Calculated properties

With PBEsol, we obtain for BaCu$_2$Se$_2$ (space group #164) (remark: without LO-TO splitting) a highest-frequency Γ mode without LO–TO splitting of 188 cm-1.

With r2SCAN, we obtain for Sr$_2$Mn$_2$OTe$_2$F$_2$ (space group #139) (on the lattice of Sr2Mn2OSe2F2) (remark: without LO-TO splitting) a highest-frequency Γ mode without LO–TO splitting of 414 cm-1.